{"formula": "gas-phase abstraction Rh(Me-amd)(CO)2 + H → Rh(CH3NC(CH3)NCH2)(CO)2 + H2", "case": "Me-amd: N,N'-dimethylacetamidinate", "xc": "ωB97X-D3(BJ)", "Rh Hirshfeld charge (first product) [e]": 0.19, "second-product H–H separation for the newly formed bond [Å]": 0.76, "Mayer bond order (MBO) of the H–H bond formed in the second product": 1.00}
{"formula": "isolated neutral K–Ba diatomic system", "case": "lowest state found, impact parameter b = 0, vs. Ecm", "xc": "scalar-relativistic PBE0", "remark": "not checked against measurements", "distance of closest approach at 1 eV [Å]": 2.843, "distance of closest approach at 3 eV [Å]": 2.357, "distance of closest approach at 10 eV [Å]": 1.922, "distance of closest approach at 30 eV [Å]": 1.551, "distance of closest approach at 100 eV [Å]": 1.180, "distance of closest approach at 300 eV [Å]": 0.877}
{"formula": "amorphous InGaZnO4", "case": "H atom (of a hydroxyl; nearest O at 0.992 and 1.77 Å; its O has Ga at 1.88 Å (which has 4 O), Zn at 2.06 Å (5 O)) at interstitial H (charge +1; as a hydroxyl; nearest metals Zn at 2.3 Å, Ga at 2.4 Å, Zn at 2.8 Å, In at 3.0 Å and Ga at 3.1 Å)", "xc": "DFT-r2SCAN", "remark": "such values missed their lab check, which had only other elements; a learned potential made the glass; the structure isn't a minimum in HSE06; includes a lasting rearrangement of the glass", "C_Q(²H) [MHz]": 0.218, "quadrupole asymmetry parameter η": 0.03}
{"formula": "gaseous GaMeEt", "case": "name: ethyl(methyl)gallium", "xc": "B2GP-PLYP-D3(BJ)//ωB97X-D3(BJ)", "remark": "not checked against measurements", "IP_vert [eV]": 6.85, "adiabatic IP [eV]": 5.80, "E(neutral) − E(anion) with both at the neutral equilibrium geometry [eV]": 0.58, "electron affinity E(optimized neutral) − E(optimized anion) [eV]": 0.96, "anion vertical electron detachment energy (VEDE) [eV]": 1.23}